* YPd8Zn2 (C2/m): r²SCAN abs. cross section per particle volume (small sphere in water, 400–700 nm) 17 μm²/μm³, abs. cross section per particle volume (small sphere in water, 700–1350 nm) 4.8 μm²/μm³
* C14H12CdO8S (P2/c): r2SCAN+rVV10 effective mass of holes in the b direction 4.7 mₑ
* Sc2Mg2Ag3 (R-3m): r²SCAN width of the hyperbolic frequency range 0.00 eV, mean imaginary dielectric constant ε₂ due to interband transitions at wavelengths of 800 to 2500 nm 43
* CsGaBiH (P3m1): r2SCAN+rVV10 energy above the ground-state hull 0.0 meV atom⁻¹, cohesive energy (E_coh) 2.54 eV per atom, crystal density 5.85 g/cc, formation enthalpy with spin-orbit coupling -0.351 eV per atom
* CrTiWO6 (P42nm): r2SCAN+U average electron effective mass 1.30 mₑ
* Cu2BeGeSe4 (I-42m): r²SCAN wavelength at the reflectance minimum 420 nm, reflectance at the local minimum of the reflection spectrum 24 %
* Ca2HfSnN4 (P2/m): r²SCAN modulus of rigidity 116 GPa, modulus of elasticity in tension 283 GPa, transverse contraction ratio 0.22, crystal density 6.87 g/cc, bulk modulus B 166 GPa, universal anisotropy 0.08
* LiGd2FeO6 (R-3): r2SCAN+U closest Fe–O contact distance 1.84 Å, closest Li–O contact distance 2.01 Å, closest Gd–O contact distance 2.29 Å
* BaMgO2 (P3121): r²SCAN modulus of rigidity 42.7 GPa, modulus of elasticity in tension 110 GPa, transverse contraction ratio 0.29, crystal density 4.74 g/cc, bulk modulus B 86.4 GPa, universal anisotropy 0.04
* Zr4GaAlC2 (P-6m2): r²SCAN PDOS(EF) of zirconium 4d orbitals per eV per atom of Zr 0.46, PDOS(EF) of gallium 4s orbitals per eV per atom of Ga 0.025, PDOS(EF) of gallium 4p orbitals per eV per atom of Ga 0.16, PDOS(EF) of aluminum 3p orbitals per eV per atom of Al 0.15, PDOS(EF) of carbon 2p orbitals per eV per atom of C 0.036
* HgZnCoF6 (P-31c): r2SCAN+U shifted to the HSE06 gap n(0) 1.63, ε_inf 2.65, real refractive index (589 nm) 1.66, long-wavelength birefringence 0.016, double refraction for 589 nm light 0.018, photon energy at which the direct absorption coefficient reaches 1 μm⁻¹ 3.70 eV
* Na6BrCl5 (C2/m): r²SCAN calculated VBM–CBM gap 5.64 eV
* SrMgIrZn (R3m): r²SCAN (remark: metallic, and in good metals electrons carry most of the heat) B/G ratio 2.50, P-wave velocity VP 3.66 km s⁻¹, shear wave velocity 1.87 km s⁻¹, Debye sound velocity vD 2.10 km s⁻¹, Debye temp. 218 K, κ_min 0.50 W m-1 K-1
* Sc6Rh2Ag (Immm): r²SCAN cell volume per atom 20.7 Å³/atom
* RbTl2TmCl6 (R-3): r2SCAN+rVV10 cell volume per atom 32.3 Å³/atom
* Fe4Si (I4/m): r²SCAN optical reflectivity R at 450 nm 52 %, optical reflectivity R at 550 nm 54 %, optical reflectivity R at 633 nm 55 %, optical reflectivity R at 650 nm 56 %
* RhPd2Sn4 (R-3m): r²SCAN imaginary part of the interband dielectric function at 0.5 eV 28, imaginary part of the interband dielectric function at 0.75 eV 30, imaginary part of the interband dielectric function at 1 eV 29, imaginary part of the interband dielectric function at 1.25 eV 24, imaginary part of the interband dielectric function at 1.5 eV 16, imaginary part of the interband dielectric function at 2 eV 21
* triiron aluminide (P2/m): r²SCAN optical reflectivity R at 450 nm 51 %, optical reflectivity R at 550 nm 55 %, optical reflectivity R at 633 nm 57 %, optical reflectivity R at 650 nm 57 %
* MnIrGe (P-62m): r²SCAN magnitude of the Mn spin magnetic moment with spin-orbit coupling 3.85 Bohr magnetons
* Sr2Cu3As4 (P-4m2): r²SCAN formation enthalpy -0.65 eV per atom
* ErCo5P3 (Pnma): r²SCAN average QTAIM atomic volume of Er 13.2 Å³, average QTAIM atomic volume of Co 10.4 Å³, average QTAIM atomic volume of P 13.9 Å³
* MoCrFe (Imma): r²SCAN mean Bader effective charge QB of Mo 0.25 e, mean Bader effective charge QB of Cr 0.15 e, mean Bader effective charge QB of Fe -0.39 e
* Ag4Au4Te (I4/mmm): r²SCAN distance between nearest silver atoms 2.85 Å, distance between nearest gold atoms 2.90 Å, closest Au–Te contact distance 3.01 Å
* Na4U3NpN8 (R-3m): r²SCAN average electron effective mass 22.00 mₑ
* Sn4Sb3Te (Cmmm): r2SCAN+rVV10 cell volume per atom 29.0 Å³/atom
* Cu3Mn4O12 (Im-3): HSE06 max. abs. magnetic moment per Mn atom (within atomic spheres) 2.58 Bohr magnetons, max. abs. magnetic moment per Cu atom (within atomic spheres) 0.71 Bohr magnetons
* Cu8Au4In (Pmm2): r²SCAN bare Drude plasma energy 6.53 eV, minimum Drude plasma frequency over polarization directions 5.59 eV, plasmonic quality factor −ε1/ε2 at 633 nm 0.86, solar energy absorption of an opaque layer 25 %, fraction of daylight transmitted by a 10-nm-thick film 31 %, width of the hyperbolic frequency range 0.00 eV
* Cr2Se9 (C2/c): r2SCAN+rVV10 cell volume per atom 25.1 Å³/atom
* Cs3PrAc2Se6 (C2/m): r2SCAN+rVV10 hole effective mass along the a axis 0.97 mₑ, effective mass of holes in the b direction 0.98 mₑ, hole effective mass perpendicular to the ab plane 3.0 mₑ
* Rb2PaAt6 (Fm-3m): r2SCAN+rVV10 average QTAIM atomic volume of Rb 34.8 Å³, average QTAIM atomic volume of Pa 23.1 Å³, average QTAIM atomic volume of At 58.0 Å³
* Sc2TaRu3 (P4/mmm): r²SCAN real permittivity ε′ at 633 nm 6.0, imaginary relative permittivity (2nk) at 633 nm 26
* Ta3VC2As2 (P3m1): r²SCAN electric field gradient Vzz at V 1.09 ×10²¹ V/m², vanadium electric field gradient (EFG) asymmetry parameter 0.00, magnitude of e²qQ/h at the V site 1.37 MHz, highest pure quadrupole resonance frequency of vanadium 0.295 MHz